Computed values

| formula | system | theory | net moment [μB/atom] |
|---|---|---|---|
| iron bromide FeBr<sub>2</sub> | isolated sheet, +3% biaxial strain in its plane | DFT-LDA | 1.33 |
| rutile-type CoF<sub>2</sub> | +6.75% shear strain between [100] and [001] | GGA-PBEsol | 1.00 |